DFT results

Compound, Symmetry, Theory, Effective mass of electrons [m₀]
Mg2HgZn2S5, R3m, r²SCAN, 0.22
AuRb2Cl, R-3m, r²SCAN, 0.45
AlGaRb2O4, I-4, WC, 0.38
HgZnAgI5, P1, r²SCAN, 0.48